| crystal | space group | system | theory | result |
|---|---|---|---|---|
| Hg2Zn3S2Te3 | Imm2, No. 44 | uniaxially strained by +1% along [100] | r²SCAN | maximum distance from Te to its first-shell neighbors 2.801 angstrom; average transverse strain -0.313 % |
| Cd3STe2 | Imm2, No. 44 | - | HSE06 | maximum distance from Te to its first-shell neighbors 2.846 angstrom |
| Pb2Cd2S3Te | Cm, No. 8 | uniaxially strained by -0.8% along [010] | HSE06 | maximum distance from Te to its first-shell neighbors 3.459 angstrom; average transverse strain 0.318 % |
| Si2Te | Cmcm, No. 63 | - | r2SCAN+rVV10 | maximum distance from Te to its first-shell neighbors 2.527 angstrom |
| In2Te5 | C2/m, No. 12 | uniaxially strained by +0.75% along [010] | r2SCAN+D3(BJ) | maximum distance from Te to its first-shell neighbors 3.048 angstrom; average transverse strain -0.262 % |
| Cd3Zn2STe4 | Cm, No. 8 | biaxially strained by -3.6% in the (010) plane | HSE06 | maximum distance from Te to its first-shell neighbors 2.799 angstrom; out-of-plane strain ε_⊥ for the (010) orientation 3.237 % |
| Cu2HgGeS2Te2 | C2 | +1% biaxial strain in the (010) plane | r²SCAN | maximum distance from Te to its first-shell neighbors 2.802 angstrom; out-of-plane strain ε_⊥ for the (010) orientation -1.200 % |
| BeCd4Se3Te2 | Imm2 | at 1 GPa | HSE06 | maximum distance from Te to its first-shell neighbors 2.787 angstrom; volume change -1.924 % |
| CuHg2GaTe3S | Cm | +1.2% biaxial strain in the (001) plane | PBEsol | maximum distance from Te to its first-shell neighbors 2.808 angstrom; out-of-plane strain ε_⊥ for the (001) orientation -1.554 % |
| Hf2PtSe3STe2 | Cm, No. 8 | biaxially strained by +3% in the (001) plane | r2SCAN+D3(BJ) | maximum distance from Te to its first-shell neighbors 2.943 angstrom; out-of-plane strain ε_⊥ for the (001) orientation -2.059 % |
| W4SeTe7 | Cm | +1.6% uniaxial strain along [001] | r2SCAN+rVV10 | maximum distance from Te to its first-shell neighbors 2.751 angstrom; average transverse strain -0.302 % |
| Cs2ScAlTe4 | C2, No. 5 | biaxially strained by +2% in the (001) plane | r²SCAN | maximum distance from Te to its first-shell neighbors 2.776 angstrom; out-of-plane strain ε_⊥ for the (001) orientation -0.651 % |
| CsAuMgTe2 | Cmme, No. 67 | biaxially strained by -1.5% in the (010) plane | HSE06 | maximum distance from Te to its first-shell neighbors 2.826 angstrom; out-of-plane strain ε_⊥ for the (010) orientation 1.206 % |
| BiSbSTe2 | Cm | +2% uniaxial strain along [010] | r2SCAN+D3(BJ) | maximum distance from Te to its first-shell neighbors 3.194 angstrom; average transverse strain -0.661 % |
| MgHg3SSe2Te | Cm, No. 8 | biaxially strained by +1.2% in the (100) plane | r²SCAN | maximum distance from Te to its first-shell neighbors 2.821 angstrom; out-of-plane strain ε_⊥ for the (100) orientation -1.063 % |